Crystal & Symmetry & Method & Result \\
\hline
Eu2Zn2P3 & C2/m & r2SCAN & stiffness matrix element C$_{11}$ 129 GPa; stiffness matrix element C$_{12}$ 29.3 GPa; stiffness matrix element C$_{13}$ 34.7 GPa; stiffness matrix element C$_{22}$ 134 GPa; stiffness matrix element C$_{23}$ 48.8 GPa; stiffness matrix element C$_{33}$ 112 GPa \\
AgRhSe$_{4}$ & P2/m, monoclinic & r2SCAN & wavelength at the reflectance minimum 420 nm; reflectance R(λ$_{dip}$) 43 % \\